{"formula": "InAs (F-43m) with Hf on 3.12% of the In sites (5.6×10²⁰ cm⁻³)", "case": "periodic array of neutral dopants, at the undoped r2SCAN+rVV10 lattice, no spin-orbit coupling", "xc": "r2SCAN", "remark": "not checked against measurements; dopant states pin the Fermi level, so the carrier count is an estimate", "share of the conduction band edge on Hf [%]": 0.6, "spin splitting of the conduction band edge (minority minus majority) [eV]": 0.005}